Crystal; Space group; Case; Theory; Remark; Calculated band gap [eV]
Cu2MgSiSe3S; Pmn2_1; random solid solution; HSE06; -; 2.3
Ca0.75Sr0.25SnO3; Pnma; random solid solution; HSE06; -; 4.0
V0.75Ti0.25O2; Pmma; random alloy; HSE06; The cell didn't keep the structure that is given, since the atoms of one kind of site moved 0.11 Å together, so its values are those of a distorted form; 2.0
ScInGe2O7; C2/m; random solid solution; HSE06; -; 4.7
(Fe0.375Ga0.625)2O3; R-3c; random solid solution; HSE06; -; 3.5
Hf0.938Cr0.062O2; P2_1/c; random solid solution; HSE06; -; 2.7
IrAs1.5P1.5; Im-3; random solid solution; HSE06; -; 0.8
Ga0.633P0.367N; P6_3mc; random solid solution; HSE06; "The cell didn't keep the structure that is given, since its atoms moved up to 2.7 Å from their sites, so its values are those of a distorted form; Its mixing energy is beyond any such alloy's, so the calculation probably failed"; 1.3